Simulation summary

At the r2SCAN level, Rb2HAsO4·2H2O (P21/c) shows a mean electron effective mass of 0.52 m_e.
According to r2SCAN, GaSc4SiO (No. 63) has a net magnetic moment of 0.1 μB/atom.
According to r2SCAN, Ga2PdRhCa (No. 119) has a plasma frequency of 4.87 eV, a rms Fermi velocity of 6.73 ×10⁵ m/s, a resistivity times mean free path of 14.5 ×10⁻¹⁶ Ω m², a lowest plasma frequency of 4.42 eV, a highest plasma frequency of 5.67 eV and a resistivity times mean free path along best axis of 11.4 ×10⁻¹⁶ Ω m².
According to r2SCAN, Am2PN4 (No. 62) has an electrons per atom (filled shells, Am 6d) of 1.4, a band centre from the Fermi level (filled shells, Am 6d) of -3.80 eV, an electrons per atom (filled shells, Am 5f) of 6.2, a band centre from the Fermi level (filled shells, Am 5f) of -1.05 eV, an electrons per atom (filled shells, P 3p) of 1.1 and a band centre from the Fermi level (filled shells, P 3p) of -5.68 eV.
At the r2SCAN+rVV10 level, U2ScTl3Se6 (No. 12) shows an electron density of states mass of 3.2 m_e, an effective density of conduction states at 300 K of 1.4e+20 per cm³, a distance to the next conduction band of its spin of 0.00 eV, a hole mass of 13 m_e, a hole density of states mass of 9.6 m_e and an effective density of valence states at 300 K of 7.5e+20 per cm³.
According to r2SCAN, NbScP (No. 62) has a wavelength (dip in reflectance) of 410 nm and a reflectance (dip in reflectance) of 42 %.
At the r2SCAN level, Sn3Ba9N2 (No. 164) shows a field gradient Vzz (N) of 0.06 ×10²¹ V/m², a field gradient's asymmetry (N) of 0.00, a quadrupole coupling size (N) of 0.032 MHz and a highest NQR line (N) of 0.024 MHz.
According to r2SCAN+rVV10 shifted to the HSE06 gap, C12H16BN6NaS3 (No. 2) has a refractive index at long wavelengths of 1.79, an electronic permittivity of 3.22, a refractive index at 589 nm of 1.84, a birefringence at long wavelengths of 0.121, a birefringence at 589 nm of 0.147 and a Abbe number of 22.